Formula  Symmetry  Case  lab value  Method  Remark  Result
AlInPt₅  P4/mmm  -  -  PBE  -  average DOS within approximately ±0.2 eV of the Fermi level 0.650 states/eV per atom; polycrystalline shear modulus in the Voigt-Reuss-Hill approximation 55.90 GPa; E_VRH 152.0 GPa; C11 240.1 GPa; C12 162.8 GPa; C13 150.3 GPa
Zn₂SrSb₂  P3̄m1  under uniaxial strain of +3% in the [112̄0] direction  -  RPBE  doubtful  average DOS within approximately ±0.2 eV of the Fermi level 0.044 states/eV per atom
B2 NiAl  Pm3̄m  (111) in-plane biaxial strain of +4.5%  -  WC  -  average DOS within approximately ±0.2 eV of the Fermi level 0.449 states/eV per atom; avg. Fermi velocity v_F 6.954 10⁵ m/s
GaCu₃N  Pm3̄m  under an applied pressure of 10 GPa  -  PBE  -  average DOS within approximately ±0.2 eV of the Fermi level 0.369 states/eV per atom
tetragonal chromium monoboride  I4₁/amd  -  -  r2SCAN  -  average DOS within approximately ±0.2 eV of the Fermi level 0.480 states/eV per atom
Co₂TaCu  P4/mmm  -  -  revPBE  -  average DOS within approximately ±0.2 eV of the Fermi level 0.622 states/eV per atom; avg. Fermi velocity v_F 1.884 10⁵ m/s; spin polarization P close to the Fermi level -16.20 %; max. atomic spin moment m_s 0.141 μB
Cu3Au-type Zn₃Ti  -  -  -  LDA  -  average DOS within approximately ±0.2 eV of the Fermi level 0.774 states/eV per atom; avg. Fermi velocity v_F 3.620 10⁵ m/s
In₂Au₂PdSb  P4̄m2  -  -  r2SCAN+rVV10  -  average DOS within approximately ±0.2 eV of the Fermi level 0.319 states/eV per atom
ordered PtSn₀.₅Si₀.₅  Pmn2₁  (001) in-plane biaxial strain of -2%  -  PBE  -  average DOS within approximately ±0.2 eV of the Fermi level 0.270 states/eV per atom
NiPtRuFe₃  P4mm  -  -  PBEsol  not the ground state  average DOS within approximately ±0.2 eV of the Fermi level 1.313 states/eV per atom; spin polarization P close to the Fermi level -27.78 %; max. atomic spin moment m_s 2.734 μB
ordered W₀.₇₅Mo₀.₂₅N  Pmm2  +1.6% equibiaxial strain in (100), other strain components zero  -  optB88-vdW  -  average DOS within approximately ±0.2 eV of the Fermi level 0.442 states/eV per atom
SnSeTe  -  sheet, in the MoSeTe lattice  -  optB88-vdW  doubtful  average DOS within approximately ±0.2 eV of the Fermi level 0.596 states/eV per atom
boron monophosphide  P6₃/mmc  -  -  r2SCAN  -  average DOS within approximately ±0.2 eV of the Fermi level 0.251 states/eV per atom; avg. Fermi velocity v_F 11.23 10⁵ m/s
post-perovskite calcium iridate  -  -  -  PBE  doubtful  average DOS within approximately ±0.2 eV of the Fermi level 0.493 states/eV per atom
monoclinic titanium(II) oxide  -  -  -  GFN1-xTB (tight binding)  doubtful: it relaxed to a cell whose proportions differ from the given one's by over 8%  average DOS within approximately ±0.2 eV of the Fermi level 1.279 states/eV per atom
NiFeB₂  Amm2  (001) in-plane biaxial strain of -1.2%  -  PBE  -  average DOS within approximately ±0.2 eV of the Fermi level 0.393 states/eV per atom; avg. Fermi velocity v_F 3.444 10⁵ m/s; spin polarization P close to the Fermi level 7.89 %; max. atomic spin moment m_s 1.171 μB; elastic strain energy 3.504 meV per atom; mean in-plane normal stress in the tension-positive convention -5.810 GPa
metallic silver  Im3̄m  -  -  SCC-DFTB (tight binding)  -  average DOS within approximately ±0.2 eV of the Fermi level 0.350 states/eV per atom; avg. Fermi velocity v_F 11.51 10⁵ m/s; total energy with respect to the R3̄m structure 6.82 meV per atom
YCo5  P6/mmm  -  ordered moment = 1.72 μB (CaCu5 type, for Co, 3g site, neutron diffraction)  PBE  -  average DOS within approximately ±0.2 eV of the Fermi level 1.516 states/eV per atom; spin polarization P close to the Fermi level -77.24 %; max. atomic spin moment m_s 1.526 μB
ZrMoSe4  P-6m2  -  -  rVV10  doubtful  average DOS within approximately ±0.2 eV of the Fermi level 0.198 states/eV per atom
Fe5Mn4Pt  P4/mmm  -  -  optB88-vdW  -  average DOS within approximately ±0.2 eV of the Fermi level 1.244 states/eV per atom; spin polarization P close to the Fermi level 23.04 %; max. atomic spin moment m_s 2.099 μB
rock-salt InP  Fm-3m  -  -  SCAN  -  average DOS within approximately ±0.2 eV of the Fermi level 0.513 states/eV per atom; avg. Fermi velocity v_F 7.107 10⁵ m/s
RuCrAs₂  Pmc2₁  -  -  WC  -  average DOS within approximately ±0.2 eV of the Fermi level 0.720 states/eV per atom; spin polarization P close to the Fermi level 5.26 %; max. atomic spin moment m_s 1.986 μB
PbSc₂SrO₆  P4/mmm  under an applied pressure of 9 GPa  -  PW91  -  average DOS within approximately ±0.2 eV of the Fermi level 0.979 states/eV per atom
PtSSe  C2/m  -2.4% equibiaxial strain in (001), other strain components zero  -  LDA  doubtful  average DOS within approximately ±0.2 eV of the Fermi level 0.197 states/eV per atom
PdTh  Pnma  (001) in-plane biaxial strain of +1.5%  -  r2SCAN+D3(BJ)+SOC  -  average DOS within approximately ±0.2 eV of the Fermi level 0.782 states/eV per atom
TiSSe  -  sheet  -  WC  doubtful  average DOS within approximately ±0.2 eV of the Fermi level 0.169 states/eV per atom
vanadium(III) nitride  Fm3̄m  in the NbN lattice  -  LDA  -  average DOS within approximately ±0.2 eV of the Fermi level 1.191 states/eV per atom; avg. Fermi velocity v_F 3.267 10⁵ m/s; max. atomic spin moment m_s 0.000 μB
SnTiCo  P6₃/mmc  +1.5% equibiaxial strain in (101̄0), other strain components zero  -  PBE  -  average DOS within approximately ±0.2 eV of the Fermi level 0.941 states/eV per atom; elastic strain energy 5.833 meV per atom; mean in-plane normal stress in the tension-positive convention 4.126 GPa
In2PBi  R3m  -  -  PBE  -  average DOS within approximately ±0.2 eV of the Fermi level 0.154 states/eV per atom; avg. Fermi velocity v_F 3.725 10⁵ m/s
SnFeMn  P6₃/mmc  -  -  PBEsol  -  average DOS within approximately ±0.2 eV of the Fermi level 1.173 states/eV per atom; spin polarization P close to the Fermi level -43.46 %; max. atomic spin moment m_s 2.587 μB
TaSiC₂  P3m1  -  -  PBE  -  average DOS within approximately ±0.2 eV of the Fermi level 0.209 states/eV per atom
Ti₂Si₃C₃Sn₂  R3m  -  -  PBEsol  -  average DOS within approximately ±0.2 eV of the Fermi level 0.471 states/eV per atom